## Mn2PtNi5 (Pbam), neutral Pt vacancy, 32-atom cell
DFT (PBEsol) results
density of states within about 0.4 eV of the Fermi level: 1.206 states/eV per atom
spin polarisation near the Fermi level: 14.50 %
net spin moment of the cell: 36.43 μB
largest spin moment on one atom: 3.265 μB

## tetragonal AgCuTl2Cl6 (I4/mmm, no. 139), neutral vacancy on the Cl sublattice (V_Cl) (site 2 of 2), 30-atom cell
DFT (PBEsol) results
density of states within about 0.4 eV of the Fermi level: 0.281 states/eV per atom

## Pt2Cu4Al9 (R3), neutral Al vacancy (site 5 of 5), 30-atom cell
r²SCAN+D3(BJ) results
density of states within about 0.4 eV of the Fermi level: 0.187 states/eV per atom

## orthorhombic TaPd2 (Immm, no. 71), W-for-Pd substitution (W_Pd), 1 in 18
DFT (PBEsol) results
density of states within about 0.4 eV of the Fermi level: 0.659 states/eV per atom

## tetragonal ScCo2NiC (P4/mmm, no. 123), neutral antisite Co on the Sc sublattice (Co_Sc), 30-atom cell
DFT (PBEsol) results
density of states within about 0.4 eV of the Fermi level: 0.801 states/eV per atom
spin polarisation near the Fermi level: -20.88 %
net spin moment of the cell: 3.313 μB
largest spin moment on one atom: 2.070 μB

## orthorhombic Sc6AlGaO2 (Fmmm, no. 69)
r2SCAN meta-GGA results
density of states within about 0.4 eV of the Fermi level: 0.525 states/eV per atom
shear modulus (Hill average): 41.08 GPa
Young's modulus (Hill average): 108.1 GPa
energy of mixing from Sc3GaO and Sc3AlO in the Pmmm structure: 2.374 meV/atom
Poisson's ratio (Hill average): 0.316
longitudinal speed of sound in a polycrystal: 6.258 km/s

## tetragonal VPt8 (I4/mmm, no. 139), Ti-for-Pt substitution (Ti_Pt) (next to 10 Pt and 2 V), 1 in 24
r2SCAN meta-GGA results
density of states within about 0.4 eV of the Fermi level: 0.839 states/eV per atom
spin polarisation near the Fermi level: 9.27 %
net spin moment of the cell: 1.834 μB
largest spin moment on one atom: 1.154 μB

## triclinic Zr2Cu2P3 (P-1, no. 2), neutral antisite P on the Cu sublattice (P_Cu) (4-fold site), 28-atom cell
r²SCAN+SOC results
density of states within about 0.4 eV of the Fermi level: 0.322 states/eV per atom

## orthorhombic Ca5Cu2In (Fmmm, no. 69)
HSE06 hybrid DFT results
density of states within about 0.4 eV of the Fermi level: 0.510 states/eV per atom

## trigonal Ni2In3 (P-3m1, no. 164), Sb-for-Ni substitution (Sb_Ni), 1 in 12
r2SCAN meta-GGA results
density of states within about 0.4 eV of the Fermi level: 0.283 states/eV per atom

## Mg2CoZn3 (R-3m)
OFR2 results
density of states within about 0.4 eV of the Fermi level: 0.461 states/eV per atom

## tetragonal Pt6PdSn (P4/mmm, no. 123), neutral vacancy on the Pt sublattice (V_Pt) (next to 4 Pd and 8 Pt), 32-atom cell
r2SCAN meta-GGA results
density of states within about 0.4 eV of the Fermi level: 0.965 states/eV per atom

## tetragonal PtPd5As (P4/mmm, no. 123)
r2SCAN meta-GGA results
density of states within about 0.4 eV of the Fermi level: 0.743 states/eV per atom

## hexagonal Hf4GaAsN2 (P-6m2, no. 187), neutral antisite Ga on the Hf sublattice (Ga_Hf) (site 1 of 2), 32-atom cell
HSE06 hybrid DFT results
density of states within about 0.4 eV of the Fermi level: 0.270 states/eV per atom

## trigonal Sc3HfC2Sb2 (P3m1, no. 156)
MS-B86bl results
density of states within about 0.4 eV of the Fermi level: 0.424 states/eV per atom

## CaZrFe4Si4 (P4/mmm)
SOGGA11 results
density of states within about 0.4 eV of the Fermi level: 0.986 states/eV per atom
largest spin moment on one atom: 0.001 μB

## D019 Mg3Y, Al-for-Mg substitution (Al_Mg), 1 in 18
r2SCAN meta-GGA results
density of states within about 0.4 eV of the Fermi level: 0.660 states/eV per atom

## Ti2Ni9Sb (P4/mmm)
HISS results
density of states within about 0.4 eV of the Fermi level: 0.274 states/eV per atom

## triclinic Ta7Mo (P-1, no. 2)
r2SCAN meta-GGA results
density of states within about 0.4 eV of the Fermi level: 1.156 states/eV per atom

## hexagonal Ta2WN3 (P-6m2, no. 187), neutral vacancy on the N sublattice (V_N) (next to 6 Ta), 24-atom cell
r²SCAN+SOC results
density of states within about 0.4 eV of the Fermi level: 0.338 states/eV per atom

## tetragonal Y2IrPdC (P4/mmm, no. 123)
HSE06 hybrid DFT results
density of states within about 0.4 eV of the Fermi level: 0.336 states/eV per atom

## A15 V3Ge (Pm-3n), Ru substituting for Ge, 1 in 8
r2SCAN meta-GGA results
density of states within about 0.4 eV of the Fermi level: 1.046 states/eV per atom

## orthorhombic chromium monoboride
r2SCAN meta-GGA results
density of states within about 0.4 eV of the Fermi level: 0.632 states/eV per atom

## trigonal Pt4Se7Te (P3m1, no. 156)
rev-vdW-DF2 results
density of states within about 0.4 eV of the Fermi level: 0.329 states/eV per atom

## orthorhombic Ti2Ag3Al3 (Pmmm, no. 47)
vdW-DF-C09 results
density of states within about 0.4 eV of the Fermi level: 0.702 states/eV per atom

## tetragonal VMo5Ge2 (P-4m2, no. 115), neutral interstitial O (O_i), 32-atom cell
HSE06 hybrid DFT results
density of states within about 0.4 eV of the Fermi level: 0.420 states/eV per atom

## trigonal NiRh2Al3 (P-3m1, no. 164)
r2SCAN meta-GGA results
density of states within about 0.4 eV of the Fermi level: 0.512 states/eV per atom

## monoclinic Hf2TaSn2Se10 (C2/m, no. 12), neutral native Sn interstitial (Sn_i), 45-atom cell
rVV10 results
remark: doubtful: the cells may differ in a second way, such as a distortion that only some of them made, so their differences needn't come from the stated change
density of states within about 0.4 eV of the Fermi level: 0.240 states/eV per atom

## monoclinic Hf5Sn3B4N4 (Cm, no. 8)
DFT (PBEsol) results
density of states within about 0.4 eV of the Fermi level: 0.261 states/eV per atom

## tetragonal Cu2InFeSe4 (I-42m, no. 121), Cd-for-Cu substitution (Cd_Cu), 1 in 8
r2SCAN meta-GGA results
density of states within about 0.4 eV of the Fermi level: 0.344 states/eV per atom
spin polarisation near the Fermi level: -20.13 %
net spin moment of the cell: 17.53 μB
largest spin moment on one atom: 3.548 μB

## trigonal La3CrAl3Ge2 (P31m, no. 157)
AM05 results
density of states within about 0.4 eV of the Fermi level: 0.439 states/eV per atom
spin polarisation near the Fermi level: -7.80 %
largest spin moment on one atom: 2.741 μB

## triclinic LaZnGa3 (P-1, no. 2), neutral vacancy on the Ga sublattice (V_Ga) (5-fold site), 30-atom cell
AM05 results
density of states within about 0.4 eV of the Fermi level: 0.364 states/eV per atom